DFT results

PBEsol on HSE06 geometries run on pseudomorphic Al0.25Ga0.75N layer on a GaN(0001) substrate, N vacancy (charge +3; 4.1 Å into the Al0.25Ga0.75N from the interface at the N face (000-1) of GaN; nearest its centre are Al at 2.4 Å, Ga at 2.4 Å and Ga at 2.4 Å) in a stack (remark: atoms' shifts narrowly missed their lab check; one small model of the interface; the alloy is an ordered stand-in) finished: initial-state N 1s chemical shift caused by the defect, mean over 3 atoms at d = 3.2 Å from the defect's centre, the 3rd highest of 3 groups there = 1.19 eV, initial-state N 1s core-level binding-energy shift from the defect, 2-atom mean at 3.2 Å from the defect's centre, sort ranked 2nd highest in value of 3 there = 1.33 eV, initial-state N 1s binding-energy shift caused by the defect (mean over 2 atoms 3.2 Å from the defect's centre, the highest in value of 3 sorts there) = 1.41 eV, defect-induced initial-state N 1s binding-energy shift averaged over 2 atoms 3.3 Å from the defect center = 1.33 eV
PBEsol on HSE06 geometries run on Si3N4/Al0.25Ga0.75N (polar faces), N vacancy (charge +1; 5.3 Å into the amorphous Si3N4 from the interface at the N face (000-1) of Al0.25Ga0.75N; nearest its centre are Si at 1.4 Å, Si at 1.8 Å and N at 2.2 Å) in a stack (remark: atoms' shifts narrowly missed their lab check; one small model of the interface; includes a wider rearrangement of the stack) finished: initial-state contribution to the defect-induced N 1s binding-energy shift ΔEB, averaged over 2 atoms 2.8 Å from the defect center (algebraically lower of 2 distinct shifts at that distance) = -0.07 eV, defect-induced N 1s XPS binding energy shift in the initial-state approximation for the one atom of the higher-valued of 2 types located 2.8 Å from the center of the defect = 0.25 eV, defect-induced ΔEB(N 1s) (initial state, one atom 2.9 Å from the defect center, lower of 2 distinct values there) = -0.06 eV, defect-induced N 1s XPS binding energy shift in the initial-state approximation for the one atom of the higher-valued of 2 types located 2.9 Å from the center of the defect = 0.12 eV, defect-induced initial-state Si 2p CLS of a single atom at 3.0 Å from the centre of the defect = -0.06 eV, defect-induced initial-state N 1s CLS of a single atom at 3.1 Å from the centre of the defect = 0.02 eV
PBEsol on HSE06 geometries run on SiO2/Si3N4 stack, Si dangling bond (backed by three N) with Sb in place of the Si (charge +1; spin moment 1 μB; 6.7 Å into the amorphous Si3N4 from the interface; nearest its centre are Sb at 0.0 Å, N at 2.0 Å and N at 2.0 Å) in a stack (remark: atoms' shifts narrowly missed their lab check; one small model of the interface) finished: defect-induced initial-state N 1s binding-energy shift averaged over 2 atoms 2.0 Å from the defect center = 0.77 eV, defect-induced initial-state N 1s CLS of a single atom at 2.1 Å from the centre of the defect = 0.63 eV, defect-induced initial-state N 1s CLS of a single atom at 2.5 Å from the centre of the defect = 1.68 eV, defect-induced initial-state N 1s CLS of a single atom at 2.6 Å from the centre of the defect = 1.05 eV, defect-induced initial-state Si 2p CLS of a single atom at 2.8 Å from the centre of the defect = 0.45 eV, defect-induced initial-state Si 2p CLS of a single atom at 2.9 Å from the centre of the defect = 0.63 eV
PBEsol on HSE06 geometries run on GaN(0001)–Al2SiO5 interface structure, N dangling bond (backed by three Ga) (charge -1; 1.1 Å into the GaN from the interface at the N face (000-1) of GaN; nearest its centre are N at 0.0 Å, Ga at 1.8 Å and Ga at 1.9 Å) in a stack (remark: atoms' shifts narrowly missed their lab check; one small model of the interface) finished: defect-induced initial-state N 1s CLS of a single atom at 0.0 Å from the centre of the defect = -1.94 eV, defect-induced initial-state Ga 2p CLS of a single atom at 1.8 Å from the centre of the defect = -0.82 eV, defect-induced ΔEB(Ga 2p) (initial state, one atom 1.9 Å from the defect center, lower of 2 distinct values there) = -0.89 eV, defect-induced Ga 2p XPS binding energy shift in the initial-state approximation for the one atom of the higher-valued of 2 types located 1.9 Å from the center of the defect = -0.82 eV, defect-induced initial-state Ga 2p CLS of a single atom at 3.1 Å from the centre of the defect = -0.47 eV, initial-state contribution to the defect-induced N 1s binding-energy shift ΔEB, averaged over 3 atoms 3.1 Å from the defect center (algebraically lower of 2 distinct shifts at that distance) = -0.56 eV